## monoclinic B4C (space group Cm), Au interstitial
DD-RSH-CAM results
remark: this charge state isn't settled
d_min(Au–B), q = +1: 2.00 angstrom
d_min(Au–B), q = -3: 1.92 angstrom

## wurtzite GaN (space group P63mc), S on N's site next to a vacancy of Ga, charge +1, spin 3/2, about C3v symmetry, nucleus: Ga with 4 N at 1.94 to 1.98 Å, 4.95 Å from the atom with the most spin
HSE06 results
remark: the ground state is unsure
nuclear quadrupole coupling constant (NQCC) of gallium-69: 9.13 MHz
EFG asymmetry parameter η: 0.00
spin-up minus spin-down electron count in the atom's Voronoi cell: 0.000 electrons